{"formula": "solid Al2(C5H10N)2(Me)4 (C5H10N has SMILES [NH-]C1CCCC1)", "case": "P41212 molecular crystal, primitive cell of 4 formula units", "xc": "rev-vdW-DF2", "density [g cm⁻³]": 1.099, "lattice constant a [Å]": 11.918, "lattice constant c [Å]": 12.015}
{"formula": "isolated In adatom at the B-type step (triangular microfacet) on Pd(111)", "xc": "transition-state theory on RPBE with PBEsol's prefactor", "remark": "the same calculation in r2SCAN+rVV10 missed its lab check on barriers; the slab's magnetism may be an artefact", "per-path rate constant for adatom hopping on the terrace at 25 °C [s⁻¹]": 6.2e+10}
{"formula": "protonolysis reaction SiF4(g) + CH3CH2OH(g) → SiF3OCH2CH3(g) + HF(g)", "xc": "transition-state theory with Eckart tunneling on r²SCAN-D4//ωB97X-D3(BJ)", "remark": "the same calculation in ωB97M-V missed its lab check on rates", "log₁₀[k_∞(100 °C)/(cm³ molec⁻¹ s⁻¹)]": -23.1, "log₁₀[k_∞(200 °C)/(cm³ molec⁻¹ s⁻¹)]": -21.3, "log₁₀[k_∞(300 °C)/(cm³ molec⁻¹ s⁻¹)]": -20.0, "log₁₀[k_∞(400 °C)/(cm³ molec⁻¹ s⁻¹)]": -19.1}
{"formula": "aluminum nitride", "case": "Ti_Al, charge 0, spin 1/2, about Cs symmetry, nucleus: N with 3 Al at 1.86 to 1.88 Å and 1 Ti at 2.00 Å, 2.0 Å from the atom with the most spin, mean of 2 alike", "xc": "PBEsol on HSE06 geometries", "isotropic part of the nitrogen-14 hyperfine tensor [MHz]": -2.41, "axial part b of the ¹⁴N hyperfine interaction (A∥ = a_iso + 2b) [MHz]": 1.11, "C_Q(¹⁴N) [MHz]": -0.49, "net unpaired spin inside the atomic Voronoi polyhedron [electrons]": 0.025}
{"formula": "H/Si(110) surface, H-covered everywhere but the reaction site", "case": "reaction SiHCl3(g) → SiHCl2* + Cl* (dissociative adsorption) at two top atoms that face each other across a trough (bare Si and bare Si), 1.25 nm² simulation cell", "xc": "r²SCAN+rVV10", "ZPE correction to the activation barrier, relative to the adsorbed state [eV]": -0.01, "ZPE correction to the apparent activation barrier, measured from the separated reactants [eV]": -0.01, "ZPE shift of the initial-state adsorption energy (before reaction) [eV]": 0.00, "difference in zero-point energy between the product and the separated reactants (product minus reactants) [eV]": 0.03}
{"formula": "a-SiO2-coated a-InGaZnO4 (model structure 2)", "case": "O atom (bonded to 1 Al at 1.76 Å and 2 Zn at 1.91 to 1.95 Å; bonded to the added Al; 5.5 Å into the amorphous InGaZnO4 from the other interface) at Al on Ga's site with added H (charge +1; 6.3 Å into the amorphous InGaZnO4 from the interface) in a stack", "xc": "HSE", "remark": "one small model of the interface; includes a wider rearrangement of the stack", "IAO atomic charge of oxygen in the electronic ground state [e]": -1.13}
{"formula": "pristine Rh(111)", "case": "ordered monolayer of the sulfonic acid C8H18O3S (R-SO3H → RSO3* + ½ H2, R = octyl), molecules packed at 4.6 per nm², 2 to a cell", "xc": "rev-vdW-DF2", "remark": "this kind of calculation missed its lab check; such tilts were far too large", "average tail tilt angle from the surface normal [°]": 37}
{"formula": "SiH3SiHSiH3 adsorbed on Si-terminated CoSi2(111) precovered with 3.6 CO per nm²", "case": "1.12 nm² cell", "xc": "rev-vdW-DF2", "remark": "this method missed its lab check on clean surfaces; an adsorbed state may be short-lived; a bond is so stretched that an adsorbate may be little more than its pieces", "adsorption energy penalty vs. the clean surface (positive = weaker binding) [eV]": 0.70}
{"formula": "SiH4* → SiH3* + H* on the Si-terminated NiSi2(111) surface with 5.2 CH2CHCH2/nm² preadsorbed", "case": "periodic surface cell of 1.15 square nanometres", "xc": "harmonic transition-state theory on r²SCAN+rVV10//rev-vdW-DF2", "remark": "the same calculation in rev-vdW-DF2 missed its lab check on clean surfaces' barriers; the surface itself rearranges; the layer has a lower arrangement that the search missed; the search may have missed a lower arrangement of the layer", "log10 of the forward rate coefficient in s⁻¹ at 200 °C": -3.8, "log10 of the forward rate coefficient in s⁻¹ at 300 °C": -1.4, "log10 of the forward rate coefficient in s⁻¹ at 400 °C": 0.4, "common logarithm of the rate constant of the back reaction in s⁻¹ per site, at 300 °C and unit coverages": -6.2}
{"formula": "SiMe4 adsorbed on bare GaN(10-10)", "case": "molecular adsorbate, areal density 1.01 nm⁻²", "xc": "rev-vdW-DF2//r²SCAN+rVV10", "remark": "not checked against measurements", "binding energy to the surface (negative if bound) [eV]": -0.61}
{"formula": "Ru at the Σ3 (111) symmetric tilt boundary about [1-10] in bcc W", "case": "boundary loaded with 1.44 solute atoms per nm²", "xc": "GGA-PBEsol", "remark": "the same calculation in r2SCAN missed its lab check", "solute segregation energy from its most stable site in bulk W to the most favourable segregation site (negative for exothermic segregation) [eV]": -1.47}
{"formula": "gallium phosphide", "case": "V_Ga-S_P associate, charge -1, spin 1/2, about Cs symmetry, nucleus: S with 3 Ga at 2.34 to 2.35 Å, part of the defect, 3.77 Å from the atom with the most spin", "xc": "r²SCAN on HSE06 geometries", "³³S quadrupolar coupling constant C_Q [MHz]": 17.9, "net unpaired spin inside the atomic Voronoi polyhedron [electrons]": 0.005}
{"formula": "Ga-Zn-O in the amorphous phase (Ga:Zn at. ratio 1:5)", "case": "Zn atom (bonded to 4 O; 3.79 Å from the defect) at an O vacancy (charge +2; the missing O was bonded to 4 Zn; nearest metals Zn at 2.1 Å, Zn at 2.4 Å, Zn at 2.6 Å, Zn at 3.0 Å and Ga at 3.2 Å)", "xc": "r²SCAN", "remark": "not checked against measurements; a learned potential made the glass; includes a lasting rearrangement of the glass; without the cell's charged background, about 0.2 eV higher per unit of positive charge; with the core hole its sign may differ", "initial-state chemical shift of the Zn 1s binding energy from its mean in the defect-free film [eV]": -0.14, "initial-state Zn 1s core-level binding energy shift relative to the same atom in the defect-free structure [eV]": -0.01}
{"formula": "cobalt", "sg": "P63/mmc, hexagonal", "case": "freestanding (10-10) thin film (t = 1.7 nm), 16 atomic planes, both surfaces ending in Co 0.71 Å above the adjacent plane as cut", "xc": "GGA-PBEsol", "Fermi-level DOS per atom [states/(eV atom)]": 0.871}
{"formula": "a-InGaZnO (In:Ga:Zn = 3:2:1)", "case": "O atom (bonded to 2 In and 1 Ga; 3.62 Å from the defect) at interstitial H (charge -1; as a hydroxyl; nearest metals Ga at 2.4 Å, In at 2.7 Å, Ga at 2.8 Å, Ga at 3.0 Å and Ga at 3.0 Å)", "xc": "r²SCAN", "remark": "such values missed their lab check; a learned potential made the glass; metals trap two of the electrons, and in HSE06 such forms are almost never as stable as charge +1", "C_Q (e²qQ/h) of ¹⁷O [MHz]": 5.39, "electric-field-gradient (EFG) asymmetry η": 0.55}
{"formula": "4H-silicon carbide", "sg": "P63mc, hexagonal", "case": "Ti_Si-Mg_Si associate, Si(h) and Si(k) sites, total magnetization 3 μ_B (q = +1) and 2 μ_B (q = 0)", "xc": "r²SCAN", "remark": "the spin is unsure; the pair isn't bound at some charges; one charge would lose its carrier to a band; such energies were too low in their lab check", "classical (Franck-Condon) emission energy for radiative electron capture at charge +1 [eV]": 2.49, "vertical photoionisation energy for hole release from charge state +1 [eV]": 0.12}